Computed values

compound  symmetry  system  theory  shortest N-Al distance [Å]
cubic ruthenium monoaluminide (RuAl)  Pm3̄m  substitutional-interstitial Cu-N pair (Cu on the Ru site), CsCl-type structure, 108-site supercell, separation 2.18 Å, 2 shared host neighbours, N with 2 Al and 3 Ru neighbours  DFT-r2SCAN  1.82